Calculated properties

Crystal, Symmetry, Case, Method, Mean outward shift of the defect site's first shell of neighbours [Å], Largest shift of a host atom [Å]
ordered CdS0.5Se0.5, "P3m1, No. 156", "neutral vacant selenium site (VSe) (site 3 of 3), calculated in a cell of 36 atoms", PBEsol, -0.514, 0.570
wurtzite InN, P63mc, "neutral In vacancy, 36-atom cell", r²SCAN, 0.227, 0.265
HfZr2TiO8, "I-4, No. 82", "neutral vacant hafnium site (VHf), calculated in a cell of 48 atoms", r²SCAN, 0.006, 0.244
MgZn2S3, "P3m1, No. 156", "neutral vacant magnesium site (VMg), calculated in a cell of 24 atoms", PBEsol, -0.101, 0.121
Hf3Zr3CN5, "P2/m, No. 10", "neutral hafnium-on-zirconium antisite (HfZr) (next to 6 N), calculated in a cell of 24 atoms", PBEsol, -0.035, 0.035
LiSbTe2, "R-3m, No. 166", "neutral antimony-on-tellurium antisite (SbTe), biaxially strained by -1% in the (0001) plane (ordered-cell indices), supercell of 28 atoms", PBE, 0.010, 0.147
Mo2SSe2Te, "P3m1, No. 156", "neutral tellurium-on-selenium antisite (TeSe) (site 1 of 2), calculated in a cell of 24 atoms", rev-vdW-DF2, 0.045, 0.047
Ga3PAs2, "P3m1, No. 156", "neutral vacant arsenic site (VAs) (site 2 of 2), calculated in a cell of 24 atoms", PBE, -0.140, 0.251